DFT results

Formula	System	Theory	Remark	Projectile kinetic energy Ek [eV]
graphite(0001) slab	one impact of a neutral 56 eV Ar atom, incident along the normal, aimed at a point 0.1 Å from the highest C atom, on a line that passes 0.10 Å from C at the top and 1.36 Å from C at the top, slab at 0 K, at the moment of the greatest force on the projectile	r²SCAN molecular dynamics	the total energy wasn't well conserved; one trajectory, not a mean	24.30